Simulation summary

GeNiRuSi [P2₁], neutral silicon-on-ruthenium antisite, 32-site supercell
functional: r2SCAN
mean outward shift of the defect site's first shell of neighbours: 0.002 Å
largest shift of a host atom: 0.317 Å

CdMnCl4 [P2/m]
functional: rev-vdW-DF2
mean spacing of the layers: 5.810 Å